As substituting for Ge (4-fold site) in Sr2Ir4InGe3 [C222] (1 in 9) was studied in DFT (PBEsol), where its substitution energy equals 0.18 eV. Within r2SCAN meta-GGA, a Sb_Ge center in A15 Cr₃Ge (on 1 of 8 sublattice sites) is found to have a substitution energy of 1.52 eV. An In_Sn center in NbNiSn [P6₃/mmc] (on 1 of 12 sublattice sites) was studied in SOGGA11, where its substitution energy equals 0.60 eV. Within r2SCAN+D3(BJ), Bi substituting for Ta in TaPt2Se6 [P-3m1] (1 in 4) is found to have a substitution energy of 1.79 eV. A N_O center (3-fold site) in LaAlGeO₅ [C2/c] (on 1 of 20 sublattice sites) was studied in r2SCAN+D3(BJ), where its substitution energy equals 5.48 eV. A Hf_Zr center (13-fold site) in Fe₂Zr₃Si₄ [C2/m] (on 1 of 9 sublattice sites) was studied in MACE-MPA-0 (machine-learned potential), where its substitution energy equals 0.06 eV. Within PET-OMat-S+D3(BJ) (machine-learned potential), an I_Se center in beryllium selenide [P4/nmm] (on 1 of 16 sublattice sites) is found to have a substitution energy of 1.27 eV. Within r2SCAN+rVV10, a Nb_Fe center in hcp iron (on 1 of 36 sublattice sites) (remark: doubtful: it includes the strain energy of another functional's geometry) is found to have a substitution energy of -15.39 eV. Within SevenNet-0 (machine-learned potential), Si substituting for Ga (site 2 of 3) in Ba2Au3Ga4Ge [C222] (1 in 12) is found to have a substitution energy of 0.29 eV. A Se_O center (site 7 of 7) in Eu₂CoS₂Te₂O₁₄ [P1̄] (on 1 of 28 sublattice sites) was studied in r2SCAN meta-GGA, where its substitution energy equals 3.79 eV. Zn substituting for Al in Al2CS [P-4m2] (1 in 16) was studied in DFT (PBEsol) (remark: doubtful), where its substitution energy equals 2.40 eV. A S_Se center (3-fold site) in Sb₃Se₄ [R3̄m] (on 1 of 16 sublattice sites) was studied in DFT-LDA (remark: doubtful: it includes the strain energy of another functional's geometry), where its substitution energy equals -0.06 eV. Au substituting for Rh (site 1 of 2) in Ca2Rh4NiB4 [Fmmm] (1 in 12) was studied in DFT-LDA (remark: doubtful: it includes the strain energy of another functional's geometry), where its substitution energy equals 1.69 eV. Within HSE06 hybrid DFT, a Fe_Mo center in WMoRuNi [Pmm2] (on 1 of 8 sublattice sites) is found to have a substitution energy of 1.61 eV. Within SCAN+rVV10, an As_Se center (site 1 of 3) in TaW₃S₂Se₆ [P6̄m2] (on 1 of 18 sublattice sites) (remark: doubtful: it includes the strain energy of another functional's geometry) is found to have a substitution energy of 1.73 eV. A Bi_Sc center in Sc₄C₃ [I4̄3d] (on 1 of 16 sublattice sites) was studied in MACE-MPA-0 (machine-learned potential), where its substitution energy equals 3.38 eV. Within r2SCAN+rVV10, Mn substituting for Ni (next to 4 Fe and 8 Ni) in Fe3Pt2Ni7 [P4/mmm] (1 in 28) (remark: doubtful: it includes the strain energy of another functional's geometry) is found to have a substitution energy of -0.11 eV. Within HSE06 hybrid DFT, a Cl_I center in NaH₄O₂I [P1̄] (on 1 of 6 sublattice sites) is found to have a substitution energy of -0.64 eV. Within r2SCAN+SOC, a Pb_As center in Cu₅SnAs [P4/mmm] (on 1 of 4 sublattice sites) (remark: doubtful: it includes the strain energy of another functional's geometry) is found to have a substitution energy of 1.32 eV. Within DFT (PBEsol), a Sn_Al center (site 1 of 3) in h-TiAl₂ (on 1 of 24 sublattice sites) is found to have a substitution energy of 0.64 eV. Within DFT (PBEsol), a Mn_Co center in Mo₂Rh₃Co₃ [P6̄m2] (on 1 of 9 sublattice sites) is found to have a substitution energy of 0.03 eV. Within rev-vdW-DF2, a Zr_Mo center in MoAl₅ [R3̄c] (on 1 of 8 sublattice sites) (remark: doubtful: it includes the strain energy of another functional's geometry) is found to have a substitution energy of -0.17 eV. Within r2SCAN meta-GGA, a Pt_Pd center (next to 4 Cu, 5 Pd and 3 Y) in Y₂Pd₅Cu₅ [Pmmm] (on 1 of 10 sublattice sites) is found to have a substitution energy of -0.39 eV. Within r2SCAN+SOC, a N_C center in Ti₂RhC [R3̄m] (on 1 of 7 sublattice sites) (remark: doubtful: it includes the strain energy of another functional's geometry) is found to have a substitution energy of -2.04 eV. Pd substituting for Ta in wolframite InTaO4 [P2/c] (1 in 4) was studied in r2SCAN+D3(BJ)-ATM, where its substitution energy equals 11.23 eV. Al substituting for Pt (next to 3 Mg and 6 Sn) in MgPtSn [P-62m] (1 in 9) was studied in r2SCAN+rVV10 (remark: doubtful), where its substitution energy equals 2.36 eV. Within r2SCAN meta-GGA, a Si_Ga center in Ba₂GaSn₆ [Fm3̄m] (on 1 of 4 sublattice sites) is found to have a substitution energy of 1.02 eV. A Ga_Ge center in YCu₆Ge₂ [P4/mmm] (on 1 of 8 sublattice sites) was studied in DFT (PBEsol), where its substitution energy equals 0.06 eV. A Sb_Sn center in YRh₂Sn [P6₃/mmc] (on 1 of 8 sublattice sites) was studied in PET-OMAD-S (machine-learned potential), where its substitution energy equals -0.21 eV. A Fe_V center (site 1 of 4) in ordered Zr₀.₂₅Ti₀.₇₅V₂ [P3m1] (on 1 of 24 sublattice sites) was studied in r2SCAN+rVV10, where its substitution energy equals -0.90 eV. A Si_Al center (6-fold site) in Ba₃Mg₂Al₇ [R3̄m] (on 1 of 28 sublattice sites) was studied in r2SCAN meta-GGA (remark: doubtful), where its substitution energy equals 0.07 eV. A Sn_Bi center in Ni₅GaBi [P4/mmm] (on 1 of 4 sublattice sites) was studied in HSE06 hybrid DFT, where its substitution energy equals -0.46 eV.